Simulation summary

Crystal  Symmetry  Theory  Formation energy [eV per atom]
NaLi2Zn3Sb3  P3m1  r²SCAN  -0.42
ThAu2P2  P-3m1, #164  r²SCAN  -0.75
PdCu2Al6  P-62m  r²SCAN  -0.26
BaGaH5  F-43m, #216  r²SCAN  -0.32